Computed values

We ran PBEsol on B2 TiRu in Pm-3m and found that its electronic density of states near the Fermi level (within about 0.2 eV) is 0.268 states/eV per atom, its Fermi velocity averaged over the Fermi surface is 6.645 10⁵ m/s, its GH is 117.5 GPa, its E_Hill is 302.0 GPa, its elastic stiffness constant C11 is 450.9 GPa and its elastic stiffness constant C12 is 126.5 GPa.